Simulation summary

| Formula | Space group | System | Method | Remark | Result |
|---|---|---|---|---|---|
| VGe$_{2}$Bi | R3m | - | rev-vdW-DF2 | - | volume 21.6 Å³ per atom |
| W-Mo compound WMo$_{2}$ | Fmmm | - | RPBE | - | density of electronic states g(E) within roughly 0.2 eV on either side of the Fermi level 0.545 states/eV per atom; mean carrier speed at the Fermi energy 7.560 10⁵ m/s |
| SnGeTe$_{4}$ | Cmc2$_{1}$ | +1.5% biaxial strain in the (010) plane | LDA+SOC | - | density of electronic states g(E) within roughly 0.4 eV on either side of the Fermi level 0.468 states/eV per atom |
| L12 Fe$_{3}$Ni | - | - | PET-OMat-S (machine-learned potential) | - | volume 10.4 Å³ per atom |
| NaLiClBr | R3m | -1.5% uniaxial strain along [0001] | PBE | doubtful | hole effective mass (harmonic mean over directions) 1.052 m₀ |
| PbGe$_{2}$Te$_{3}$ | Immm | - | r2SCAN | - | effective mass of electrons 0.08 m₀ |
| lead zirconium titanium oxide (Pb$_{2}$ZrTiO$_{6}$) | Pmm2 | - | PBEsol | - | largest O–ligand distance in the first coordination shell 2.101 angstrom |
| sodium lanthanum zirconium oxide (NaLaZr$_{2}$O$_{6}$) | P4/mmm | - | MACE-MPA-0+D3(BJ) (machine-learned potential) | without LO-TO splitting | maximum zone-center phonon frequency (no LO-TO splitting) 789 cm^-1 |
| gallium aluminum oxide (GaAlO$_{3}$) | R32 | - | MACE-MPA-0 (machine-learned potential) | - | volume 9.4 Å³ per atom |
| silver copper tin antimonide (Ag$_{10}$Cu$_{2}$Sn$_{3}$Sb) | Pm | - | r2SCAN | - | lattice parameter a 6.019 angstrom; cell length b 4.708 angstrom; length of lattice vector c 10.28 angstrom; mass per unit volume 9.598 g cm⁻³; mean nearest-neighbor separation 2.869 angstrom; cell angle beta (conventional cell) 90.24 ° |
| In$_{7}$P$_{5}$As$_{2}$ | C2 | C2 order with 43% unlike pairs | PBE | - | calculated lowest direct band-gap energy E$_{dir}$ 0.300 eV |
| tantalum tungsten molybdenum selenide (TaWMo$_{2}$Se$_{8}$) | Cm | +1.5% uniaxial strain along [001] | PBE+D3(BJ) | - | volume 20.3 Å³ per atom |
| titanium platinum nickel silicide (Ti$_{2}$PtNiSi$_{2}$) | P2$_{1}$/m | - | revPBE | - | calculated E$_{g}$ 0.00 eV |
| V$_{3}$BiO$_{4}$F$_{6}$ | I4/mmm | - | PBE+U | - | max. atomic spin moment m$_{s}$ 1.900 Bohr magnetons |
| GeHf$_{5}$N$_{8}$ | Pm | - | LDA | doubtful | effective mass of electrons 0.45 m₀ |
| PdCo5Al6 | C2/m | - | PBEsol | - | calculated E$_{g}$ 0.00 eV |